First-principles data

Task: estimate the r²SCAN on HSE06 geometries result for Si on Ga's site next to interstitial N in wurtzite GaN (space group P63mc) (charge +1, spin 1/2, about Cs symmetry, nucleus: Ga with 4 N at 1.96 Å, 2.9 Å from the atom with the most spin) (remark: the sign means little, as η is near 1).
Answer: ⁶⁹Ga quadrupolar coupling constant CQ 3.92 MHz

Q: What does DD-PBE0 on HSE06 geometries give for Be on Ga's site next to Cl on O's site in beta-Ga2O3 (space group C2/m) (charge +1, spin 1/2, on the Ga site with 4 O at a mean 1.84 Å and the O site with 3 Ga at a mean 1.91 Å, about C1 symmetry, nucleus: Ga with 6 O at 1.91 to 2.10 Å, 2.1 Å from the atom with the most spin) (remark: the sign means little, as η is near 1)?
A: The ⁶⁹Ga quadrupolar coupling constant CQ is 14.4 MHz.